{"formula": "rhombohedral SnSi6", "sg": "R3m", "case": "Ga substituting for Si (Ga(Si)) (site 7 of 12), 2.08% Ga doping", "xc": "r2SCAN meta-GGA", "lattice constant a [Å]": 3.953, "lattice constant c [Å]": 68.44, "mean distance from the doped site to its 4 nearest neighbours [Å]": 2.402, "change in volume per atom [%]": 0.081}
{"formula": "1T-platinum(IV) selenide", "sg": "P-3m1", "xc": "r2SCAN+D3(BJ)", "lattice constant a [Å]": 3.733, "lattice constant c [Å]": 5.202, "expt.": "a = 3.724, c = 5.062 Å (trigonal, C6)"}